DFT results

Within GGA-PBEsol, monoclinic scandium indium aluminum nitride Sc₂InAlN₄ (space group Pm, No. 6) (remark: without LO-TO splitting) is found to have a highest Γ-point phonon frequency of 666 cm^-1.